Simulation summary

| formula | space group | system | functional | strain averaged over the two transverse directions [%] |
|---|---|---|---|---|
| trigonal TiHf3Se5Te3 | P3m1, #156 | under uniaxial strain of +0.8% in the [1-100] direction | r²SCAN+D3(BJ) | -0.158 |
| tetragonal Al2Rh3Mo | P4/mmm, #123 | under uniaxial strain of -1.5% in the [001] direction | r²SCAN | 0.455 |
| permingeatite (Cu3SbSe4) | - | under uniaxial strain of -1% in the [001] direction | r²SCAN | 0.402 |
| tetragonal In2SbAs | P-4m2, #115 | under uniaxial strain of -0.5% in the [110] direction | r²SCAN | 0.193 |
| trigonal V2Mo2STe7 | P3m1, #156 | under uniaxial strain of +1% in the [0001] direction | rev-vdW-DF2 | -0.092 |
| trigonal NaKPH | P3m1, #156 | under uniaxial strain of -1.5% in the [11-20] direction | HSE06 | 0.383 |
| HfTaSnTe6 | P3m1 | +2% uniaxial strain along [11-20] | r²SCAN+D3(BJ) | -0.529 |
| hexagonal GaNiCr4C2 | P-6m2, #187 | under uniaxial strain of -0.75% in the [11-20] direction | r²SCAN | 0.191 |
| rhombohedral In3Te4 | R-3m, #166 | under uniaxial strain of +0.8% in the [1-100] direction | r²SCAN+D3(BJ) | -0.247 |
| tetragonal RhTi2 | I4/mmm, #139 | under uniaxial strain of -3% in the [001] direction | r²SCAN | 0.892 |
| rhombohedral InSc2Se | R-3m, #166 | under uniaxial strain of +3% in the [11-20] direction | r²SCAN | -0.947 |
| 2H-TaS2 | - | under uniaxial strain of +1.2% in the [1-100] direction | r²SCAN+D3(BJ) | -0.249 |